Simulation summary

When H interstitial defect in a low-density amorphous InGaZnO₄ network (4.75 g cm⁻³) (Δμ = 0 relative to ½H₂, E_F = CBM, sample 3 with 168 atoms) is calculated with DD-PBE0 (remark: a learned potential made the glass; not checked against measurements), the formation energy of the charge -1 defect at its most stable site as an OH group with two electrons trapped alongside is -0.78 eV. When an O vacancy in amorphous In-Ga-Zn oxide (In:Ga:Zn = 1:1:2) (162-atom sample no. 8, Fermi level at the conduction band minimum, against ½O2) is calculated with HSE06 (remark: a learned potential made the glass; not checked against measurements; corrected for the glass's own relaxation), the minimum formation energy among the sites for charge +2 is 2.34 eV. We ran HISS on H interstitial in amorphous In-Ga-Zn-O (In:Ga:Zn = 3:1:1) (Δμ = 0 relative to ½H₂, E_F = CBM, sample 4 with 168 atoms) (remark: a learned potential made the glass; not checked against measurements; includes a lasting rearrangement of the glass) and found that its formation energy of the charge -1 defect at its most stable site as an OH group with two electrons trapped alongside is 0.14 eV. We ran HSE06 on interstitial H in amorphous In-Ga-Sn oxide (In:Ga:Sn = 4:1:1) (155-atom sample no. 3, Fermi level at the conduction band minimum, against ½H2) (remark: a learned potential made the glass; not checked against measurements) and found that its minimum formation energy among the sites for charge +1 is -1.52 eV and its formation energy E_f at the most favorable site for charge -1, with the -1 state restricted to the hydride is 1.21 eV. When V_O in a-Ga-Zn-O (Ga:Zn = 5:1) (Δμ = 0 relative to ½O₂, E_F = CBM, sample 4 with 174 atoms) is calculated with HISS (remark: a learned potential made the glass; not checked against measurements), the minimum formation energy among the sites for charge +2 is 4.53 eV. When interstitial H in amorphous Sn-Zn oxide (Sn:Zn = 1:2) (154-atom sample no. 6, Fermi level at the conduction band minimum, against ½H2) is calculated with HISS (remark: a learned potential made the glass; not checked against measurements), the minimum formation energy among the sites for charge +1 is -0.63 eV, the formation energy E_f at the most favorable site for charge -1, with the -1 state restricted to the hydride is 0.04 eV and the formation energy of the charge -1 defect at its most stable site as an OH group with two electrons trapped alongside is -0.19 eV. We ran HSE06 (relaxed in HSE06) on interstitial H in amorphous Ga-Zn-O with an Ga/Zn atomic ratio of 1/5 (Δμ = 0 relative to ½H₂, E_F = CBM, sample 2 with 150 atoms) (remark: a learned potential made the glass; not checked against measurements; includes a lasting rearrangement of the glass) and found that its formation energy of the charge -1 defect at its most stable site as an OH group with two electrons trapped alongside is -0.10 eV. We ran r2SCAN on interstitial H in amorphous In-Ga-Sn-Zn oxide (In:Ga:Sn:Zn = 2:1:1:2) (Δμ = 0 relative to ½H₂, E_F = CBM, sample 5 with 145 atoms) (remark: a learned potential made the glass; not checked against measurements) and found that its minimum formation energy among the sites for charge +1 is -1.38 eV, its formation energy E_f at the most favorable site for charge -1, with the -1 state restricted to the hydride is 1.04 eV and its formation energy of the charge -1 defect at its most stable site as an OH group with two electrons trapped alongside is 0.09 eV. When interstitial H in amorphous SnO2 (mean over samples, Fermi level at the conduction band minimum, against ½H2) is calculated with HISS (remark: a learned potential made the glass; not checked against measurements), the minimum formation energy among the sites for charge +1 is -1.61 eV and the formation energy E_f at the most favorable site for charge -1, with the -1 state restricted to the hydride is 0.25 eV. We ran r2SCAN on H interstitial in amorphous In-Al-Zn-O (In:Al:Zn = 3:1:2) (Δμ = 0 relative to ½H₂, E_F = CBM, sample 6 with 154 atoms) (remark: a learned potential made the glass; not checked against measurements) and found that its minimum formation energy among the sites for charge +1 is -1.04 eV and its formation energy E_f at the most favorable site for charge -1, with the -1 state restricted to the hydride is 0.89 eV. We ran HSE06 (relaxed in HSE06) on O-vacancy defect in a-In-Ga-Zn-O of metal composition In:Ga:Zn = 10:1:1 (atomic) (Δμ = 0 relative to ½O₂, E_F = CBM, sample 5 with 177 atoms) (remark: a learned potential made the glass; not checked against measurements) and found that its minimum formation energy among the sites for charge +2 is 1.13 eV. We ran HISS on interstitial H in amorphous In-Ga-Zn oxide (In:Ga:Zn = 2:1:3) (162-atom sample no. 3, Fermi level at the conduction band minimum, against ½H2) (remark: a learned potential made the glass; not checked against measurements) and found that its minimum formation energy among the sites for charge +1 is -0.88 eV.